Simulation summary

InGaAl2O6 (space group Cm, no. 8) by MACE-MPA-0 (machine-learned potential) => formation energy from the elements -2.46 eV/atom
Mg5ZnO6 (space group Cmmm, no. 65), (010) facet, slab thickness = 19.0 Å by LDA (remark: doubtful: it includes the strain energy of another functional's geometry) => surface energy σ 1.16 J m⁻²
Ni2B (space group I4/mcm, no. 140) by vdW-DF-cx => density of states within about 0.2 eV of the Fermi energy 0.601 states/eV per atom
Sb4SeSTe4 (space group Pm, no. 6), two-dimensional (2D) nanosheet, number of layers: 2 by PBE+D3(BJ) => calculated bandgap energy 0.45 eV